Simulation summary

DFT-r2SCAN predicts that Pt₅HgZn₄ (#123) has a magnetic moment of 0.00 μB per atom.